DFT results

La2AlGaO6 [No. 123], 1/1 SL | MACE-MPA-0 (machine-learned potential) | shear modulus (Hill average): 108.5 GPa | Young's modulus (Hill average): 274.8 GPa | Poisson's ratio (Hill average): 0.267 | longitudinal speed of sound in a polycrystal: 7.096 km/s | transverse speed of sound in a polycrystal: 4.003 km/s | elastic Debye temperature: 586.6 K
TaNbW4 [No. 65], 1/1 SL | MACE-MPA-0 (machine-learned potential) | shear modulus (Hill average): 114.9 GPa | Young's modulus (Hill average): 307.8 GPa | Poisson's ratio (Hill average): 0.340 | longitudinal speed of sound in a polycrystal: 5.325 km/s | transverse speed of sound in a polycrystal: 2.624 km/s | elastic Debye temperature: 342.9 K